crystal; space group; case; theory; remark; result
In2O3 in the Ia-3 structure with 1.56% substitution of In by Pb (4.8×10²⁰ cm⁻³); -; ordered array of neutral impurities, 6 nearest-neighbor O, pure host's r2SCAN lattice, local symmetry 2, spin-orbit coupling neglected; r²SCAN; "the same calculation in HSE06 missed its lab check; another form is close in energy, and other methods may prefer it; the Fermi level is uncertain"; "E_F − E_V 2.239 eV; energy upshift ΔE of the fundamental absorption edge 0.601 eV"
cubic yttrium sesquioxide; -; substitutional zinc on the yttrium site (ZnY), charge -2, spin 1/2, on the Y site with 6 O at a mean 2.28 Å, about C1 symmetry, nucleus: O with 1 Zn at 2.01 Å and 3 Y at 2.23 to 2.29 Å, 2.01 Å from the atom with the most spin; r2SCAN on HSE06 geometries; "this charge is never the stable one; in a test radical the isotropic part was over 25% off the all-electron value"; "¹⁷O isotropic hyperfine coupling constant -60.1 MHz; anisotropic part b of the ¹⁷O hyperfine interaction (A∥ = a_iso + 2b) -10.2 MHz"
amorphous In-Zn mixed oxide with a molar In-to-Zn ratio of 1:5; -; O atom (bonded to 1 In and 3 Zn at 1.99 to 2.08 Å), sample 3, generated by quenching, no defect introduced; r2SCAN with semicore states; "such values missed their lab check; a learned potential made the glass"; nuclear quadrupole coupling constant C_Q of ¹⁷O -2.51 MHz
interstitial Li near the interface of amorphous HfO2 on amorphous InGaZn4O7; -; 1.6 Å into the amorphous InGaZn4O7 from interface 2, bonded to 4 O + 1 Zn at charge +1, Fermi level at the VBM of amorphous InGaZn4O7, against bcc Li; HISS; "one site in one model; includes a wider rearrangement of the stack; a hybrid's energy for a metal is a doubtful reference; not checked against measurements"; E^f (q = +1) -4.64 eV
amorphous indium gallium zinc oxide with an atomic ratio of In:Ga:Zn = 5:1:6; -; "O atom (neighbours Zn at 1.97 Å (which has 4 O), Zn at 1.97 Å (4 O), Zn at 2.03 Å (5 O), In at 2.26 Å (6 O); 3.99 Å from the defect) at an O vacancy holding one H (charge -1; as H on metal; the missing O was bonded to 4 In; nearest metals In at 1.5 Å, In at 2.1 Å, In at 2.2 Å, In at 2.5 Å and Zn at 3.7 Å)"; r²SCAN; "such values missed their lab check; a learned potential made the glass; it may ionize in a larger cell; metals trap two of the electrons, and in HSE06 such forms are almost never as stable as charge +1; the sign means little, as η is near 1"; "nuclear quadrupole coupling constant C_Q of ¹⁷O -1.83 MHz; η (EFG) 0.98"
amorphous In-Zn mixed oxide with a molar In-to-Zn ratio of 2:1; -; "In atom (bonded to 6 O; 2.95 Å from the defect) at an O vacancy holding one H (charge +1; as H on metal; the missing O was bonded to 4 In; nearest metals In at 1.9 Å, In at 2.1 Å, In at 2.4 Å, In at 2.6 Å and In at 3.3 Å)"; LAK on r2SCAN geometries; "such values missed their lab check, which had only other elements; a learned potential made the glass"; quadrupole coupling constant C_Q of ¹¹⁵In 206 MHz
amorphous Ga-Zn mixed oxide with a molar Ga-to-Zn ratio of 2:1; -; O atom (bonded to 3 Ga at 1.81 to 2.13 Å), sample 7, generated by quenching, no defect introduced; r2SCAN with semicore states; "such values missed their lab check; a learned potential made the glass; the sign means little, as η is near 1"; nuclear quadrupole coupling constant C_Q of ¹⁷O -3.92 MHz
zinc-blende gallium monoarsenide; F-43m, cubic; oxygen–gallium defect pair (OAs–GaAs), charge +1, atom: As with 4 Ga at 2.48 to 2.58 Å, 3.6 Å from the defect; PBEsol ΔSCF on r2SCAN geometries; "such values missed their lab check; the ground state's spin is unsure; one k-point can split like atoms by about 0.3 eV; less sure, as charge may have moved towards the hole"; As 3d core-electron binding energy shift (ΔCEBE) relative to the pristine lattice 0.26 eV
rock salt AlN with Sr on 4.17% of the cation sites and Si on 4.17% of the cation sites; -; stress-free, one quasi-random Al44Sr2Si2N48 cell; r2SCAN+rVV10; -; unit-cell volume per cation site 17.15 Å3
bare Si(100), with buckled dimers (p(2×2)); -; "C atom (bonded to 2 H, N and C; C-N 1.46 Å, C-C 1.53 Å; one of 2 alike) of intact adsorbed Zr(NEtMe)4, coverage 0.42 per nm²"; r2SCAN ΔSCF on r2SCAN+rVV10 geometries; "its lab check passed, but had no case like this; partly dissociated, with a bond stretched by over 18%"; C 1s core-level binding energy (CLBE, from the surface's pre-adsorption vacuum level, aligned to one measured peak) 290.61 eV
α-quartz-type SiO2(10-10) with a vicinal silanol density of 7.6 per nm²; -; O atom (bonded to O and Si of the surface) of reacted atomic O (turned into HO2 (with OH from the slab, on Si)), θ = 0.76 nm⁻²; r2SCAN ΔSCF on r2SCAN+rVV10 geometries; "its lab check passed, but had no case like this; other products may be lower"; initial-state contribution to the O 1s core-level shift relative to the substrate peak 1.14 eV
otherwise bare GaN(10-10); -; reaction CH3* + H* → CH4(g) (recombinative desorption) at two bonded surface atoms (B-CH3 and N-H), 1.32 nm² surface cell; rev-vdW-DF2//r2SCAN+rVV10; r2SCAN+rVV10 missed its lab check on barriers; "forward activation energy 2.08 eV; barrier for the back reaction of the adsorbed products 1.84 eV"
N vacancy with 2 H atoms added near the interface between Si3N4 and Si(001); -; at a depth of 0.3 Å in amorphous Si3N4 from interface 1; HSE; "one site in one model; one charge is only metastable; the passivant doesn't stay bonded at the defect; this method missed its lab check"; "ε(+3/+2) − E_VBM, Si -0.07 eV; ε(+2/+1) − E_VBM, Si -1.08 eV"
C on O's site with added H near the interface of amorphous Al2O3 on bixbyite In2O3(001); -; 6.2 Å into the bixbyite In2O3 from interface 1; HSE; "one site in one model; the defect moves or rebonds away from this site; an unsure charge correction; the passivant doesn't stay bonded at the defect; includes a wider rearrangement of the stack; its depth differs with its charge; not checked against measurements"; binding energy E_b referenced to an isolated H atom, positive for a bound state, with the defect charge unchanged at +5 3.12 eV
N-incorporated SiO2 on 4H-SiC(11-20); -; "interstitial H (charge -1; 3.5 Å into the amorphous SiO2 from the interface; nearest its centre are H at 0.0 Å, Si at 1.5 Å and O at 2.2 Å) in a stack"; PBEsol on HSE06 geometries; "atoms' shifts narrowly missed their lab check; one small model of the interface"; "initial-state contribution to the defect-induced O 1s binding-energy shift of an atom 3.6 Å from the defect's center -0.67 eV; initial-state contribution to the defect-induced Si 2p binding-energy shift of an atom 3.7 Å from the defect's center -0.53 eV; defect-induced initial-state O 1s binding-energy shift averaged over 2 atoms 3.8 Å from the defect center -0.59 eV"
reaction Ti(CH3NCH2)(N(CH3)2)* → Ti(N(CH3)2)* + CH3NCH2* on Si/Ti-terminated Ti5Si3(0001); -; -; r2SCAN+rVV10//rev-vdW-DF2; "this method puts whole depositions too far uphill; run without spin, with rev-vdW-DF2's change with spin added; the program warned about an electronic state"; reaction energy for separately adsorbed reactants and products 0.40 eV
aluminium nitride; P63mc, hexagonal; ordered substitutional alloy with C occupying 1/8 of the Al sites, wurtzite structure, neutral Al7CN8 supercell, space group Cm, uniaxial tension along [0001], all other stress components relaxed; GGA-PBEsol; the cell distorts with no load, and only one orientation of that was followed; "true stress in tension at 11.2% strain 28.8 GPa; true stress in tension at 11.8% strain 28.6 GPa; true stress in tension at 12.5% strain 27.2 GPa; true stress in tension at 15% strain 20.6 GPa"
amorphous In-Zn mixed oxide with a molar In-to-Zn ratio of 1:1; -; "Zn atom (bonded to 4 O; 3.96 Å from the defect) at an O vacancy holding one H (charge +1; as H on metal; the missing O was bonded to 1 In and 2 Zn; nearest metals Zn at 1.8 Å, Zn at 1.9 Å, In at 2.4 Å, In at 3.4 Å and Zn at 3.5 Å)"; r²SCAN; "such values missed their lab check; a learned potential made the glass"; "C_Q(⁶⁷Zn) -24.7 MHz; η (EFG) 0.85"
O interstitial near the amorphous HfO2/amorphous In3GaZn2O8 interface; -; 4.3 Å into the amorphous In3GaZn2O8 from interface 2, bonded to 2 In + 2 Zn at charge +2, bonded to 3 In + 1 Zn at charge -2, Fermi level at the VBM of amorphous In3GaZn2O8, against O2 molecules; HISS; "one site in one model; not checked against measurements"; E^f (q = 0) 1.06 eV
orthorhombic rhodium monosilicide; Pnma, orthorhombic; vacancy-mediated gallium diffusion, Si sublattice, paired with V_Si, lattice parameters b < a < c; RPBE on r2SCAN geometries; "not checked against measurements; activation energies built on it missed their lab check"; "migration barrier E_m (∥ [010]) 0.87 eV; upper bound on the migration barrier for three-dimensional diffusion 1.77 eV; highest transition-state energy among the impurity hops, referenced to the ground-state impurity–vacancy complex 0.76 eV"
amorphous In-Ga mixed oxide with a molar In-to-Ga ratio of 1:1; -; "O atom (bonded to 1 In and 2 Ga; 3.00 Å from the defect) at interstitial H (charge -1; as H on metal; nearest metals Ga at 1.7 Å, In at 1.9 Å, Ga at 2.9 Å, Ga at 3.0 Å and In at 3.5 Å)"; HSE06 on r2SCAN geometries; "such values missed their lab check; a learned potential made the glass; usually not the lowest form at this charge"; nuclear quadrupole coupling constant C_Q of ¹⁷O 5.43 MHz
bixbyite diindium trioxide; Ia-3, cubic; hydrogen–carbon defect pair (H(i)–C(O)), total magnetic moment 1 μB for q = 0 and 0 μB for q = -1; DD-r2SCAN; one charge is never the lowest (negative U); "acceptor ionization energy (0/-) 2.83 eV; charge-state transition level (0/-) under the CBM 0.69 eV"
α-aluminum(III) oxide; R-3c, rhombohedral; hafnium–calcium defect pair (HfAl–CaAl), charge +2, spin 1, about C1 symmetry, nucleus: O with 3 Al at 1.86 to 1.93 Å and 1 Ca at 2.14 Å, 2.14 Å from the atom with the most spin; HSE; -; local p-channel spin population (PAW-sphere projection) 0.340 electrons
Si3H8* + Cl* → SiH3SiH2SiH2* + HCl* over the Ni/Si-terminated (111) face of NiSi at an initial Cl coverage of 6.9 nm⁻²; -; surface cell area 1.16 nm²; r2SCAN+rVV10//rev-vdW-DF2; "not checked against measurements; an adsorbed state may be short-lived; the layer rearranges into a higher form than its reference, and a lower one may exist"; reaction energy for separately adsorbed reactants and products 0.35 eV